periclase (MgO), neutral interstitial O, periodic cell with 54 atoms; r2SCAN; largest shift of a host atom 0.694 Å
ScInSi2O7 (C2), neutral O vacancy defect (site 2 of 4), periodic cell with 33 atoms; r2SCAN; largest shift of a host atom 0.840 Å
TaWS2Se2 (P3m1), neutral interstitial S, periodic cell with 24 atoms; r2SCAN+rVV10; largest shift of a host atom 1.274 Å
TaNbN (P3m1), neutral interstitial H, periodic cell with 27 atoms; PBEsol; largest shift of a host atom 0.044 Å
GeSi2N4 (Imma), neutral interstitial H, periodic cell with 28 atoms; PBEsol; largest shift of a host atom 0.228 Å
NaI (Fm-3m), neutral interstitial I, periodic cell with 32 atoms; PBEsol; largest shift of a host atom 1.443 Å
W2C (Pbcn), neutral interstitial O, periodic cell with 24 atoms; PBEsol; largest shift of a host atom 0.424 Å
Ge3Si5 (Amm2), neutral interstitial Cu, in-plane biaxial strain of +1%, (100) orientation (pseudocubic {110}), 32-atom simulation cell; PBEsol; largest shift of a host atom 0.081 Å
InGa2AlSb4 (P1), neutral interstitial Ga, periodic cell with 32 atoms; r2SCAN; largest shift of a host atom 0.204 Å
3R-CaSi2 (R-3m), neutral C interstitial, under -1.2% of biaxial strain in the (0001) plane, 48-atom cell; PBEsol; largest shift of a host atom 0.105 Å
rock-salt KCl (Fm-3m), neutral K interstitial, 32-atom cell; PBE; largest shift of a host atom 0.537 Å
Si (P-3m1), neutral Si interstitial, 36-atom cell; PBE; largest shift of a host atom 0.086 Å
GaAlN2 (P3m1), neutral H interstitial, 36-atom cell; PBEsol; largest shift of a host atom 0.480 Å
beta-Ti3Au (Pm-3n), neutral H interstitial, 32-atom cell; r2SCAN; largest shift of a host atom 0.059 Å
Ge3Si (C2/m), neutral interstitial Ge, (11-20)-oriented, in-plane biaxial strain of +1%, supercell size 32 atoms; LDA; largest shift of a host atom 2.408 Å
Ge7C (C2/m), neutral C interstitial, 32-atom cell; PBEsol; largest shift of a host atom 0.703 Å